Calculated properties

Calculations on ZnLa2O2 (space group I4/mmm, #139) with PET-OMat-S (machine-learned potential) yield a bulk modulus of 48 GPa.